{"compound": "ordered Ta0.75Nb0.25Mo", "space_group": "Im-3m", "method": "PET-OMat-S (machine-learned potential)", "heat of formation [eV per atom]": -0.16}
{"compound": "HgSTeZn", "space_group": "Cm", "method": "vdW-DF-C09", "heat of formation [eV per atom]": -0.30}
{"compound": "CuGe", "space_group": "P63/mmc", "method": "PBEsol", "heat of formation [eV per atom]": 0.03}
{"compound": "MoRu3Al2", "space_group": "Cmmm", "method": "PBEsol", "heat of formation [eV per atom]": -0.48}
{"compound": "NbWSe2Te2", "space_group": "Cm", "method": "r²SCAN+rVV10", "heat of formation [eV per atom]": -0.52}
{"compound": "K2O6OsRu", "space_group": "R-3m", "method": "GAM", "remark": "doubtful: it includes the strain energy of another functional's geometry", "heat of formation [eV per atom]": -0.87}
{"compound": "Al4As5GaInSb", "space_group": "Cm", "method": "PBEsol+D3", "remark": "doubtful: it includes the strain energy of another functional's geometry", "heat of formation [eV per atom]": -0.31}
{"compound": "PdRuSi4", "space_group": "R-3m", "method": "LDA", "remark": "doubtful: it includes the strain energy of another functional's geometry", "heat of formation [eV per atom]": -0.35}